Computed values

| formula | symmetry | system | method | result |
|---|---|---|---|---|
| Co2AlSi | Immm | - | DFT (PBEsol) | density of states within about 0.4 eV of the Fermi level 0.470 states/eV per atom; spin polarisation near the Fermi level 14.55 %; largest spin moment on one atom 0.592 μB |
| Pb2SnZn3Co6 | Immm, no. 71 | - | DFT (PBEsol) | density of states within about 0.4 eV of the Fermi level 0.736 states/eV per atom; spin polarisation near the Fermi level 3.06 %; shear modulus (Hill average) 33.56 GPa; Young's modulus (Hill average) 94.11 GPa; highest zone-centre vibration of the computed cell 234.7 cm⁻¹; largest spin moment on one atom 0.323 μB |
| CrNb2CN2 | Immm | -3% biaxial strain in the (010) plane | PBEsol+SOC | density of states within about 0.4 eV of the Fermi level 0.483 states/eV per atom; largest spin moment on one atom 2.080 μB; largest orbital moment on one atom, in size 0.014 μB |
| AlNb3 | P4/mmm, no. 123 | - | DFT (LDA) | density of states within about 0.4 eV of the Fermi level 0.690 states/eV per atom |
| Sn4Ge2Si3C3 | P1, no. 1 | - | DFT (r2SCAN) | density of states within about 0.4 eV of the Fermi level 0.118 states/eV per atom; highest zone-centre vibration of the computed cell 584.6 cm⁻¹; energy of mixing from Ge2SiC and Sn2SiC in the R3m structure 19.22 meV/atom |
| PbGe12Si3 | P3m1, no. 156 | - | DFT (r2SCAN) | density of states within about 0.4 eV of the Fermi level 0.107 states/eV per atom |
| GaAlIr4Zr2Y2 | C222, no. 21 | - | hybrid DFT (HSE06) | density of states within about 0.4 eV of the Fermi level 0.519 states/eV per atom; highest zone-centre vibration of the computed cell 364.7 cm⁻¹ |
| Hf4S5Te3 | P3m1 | on the lattice of Ti4S5Te3 | rVV10 | density of states within about 0.4 eV of the Fermi level 0.301 states/eV per atom |
| Ni2PtFe | F222, no. 22 | - | r2SCAN+rVV10 | density of states within about 0.4 eV of the Fermi level 0.740 states/eV per atom; spin polarisation near the Fermi level -61.14 %; largest spin moment on one atom 3.264 μB |
| Pt3O8 | R-3, no. 148 | - | LAK | density of states within about 0.4 eV of the Fermi level 0.589 states/eV per atom |
| VTaHf2S4Se4 | C2/m, no. 12 | - | vdW-DF | density of states within about 0.4 eV of the Fermi level 0.374 states/eV per atom; spin polarisation near the Fermi level 65.80 %; largest spin moment on one atom 1.713 μB |
| Cu3Rh2 | C2/m, no. 12 | - | hybrid DFT (HSE06) | density of states within about 0.4 eV of the Fermi level 0.573 states/eV per atom |
| Ta4Pt | I4/m | - | DFT (r2SCAN) | density of states within about 0.4 eV of the Fermi level 0.714 states/eV per atom |
| B2 MnNi | Pm-3m, no. 221 | - | LDA (VWN) | density of states within about 0.4 eV of the Fermi level 0.840 states/eV per atom; spin polarisation near the Fermi level -40.21 %; largest spin moment on one atom 3.389 μB |
| Zn2Cu4Y | I4/mmm, no. 139 | - | DFT (LDA) | density of states within about 0.4 eV of the Fermi level 0.404 states/eV per atom |
| AgV5 | P2/m, no. 10 | - | hybrid DFT (HSE06) | density of states within about 0.4 eV of the Fermi level 0.611 states/eV per atom |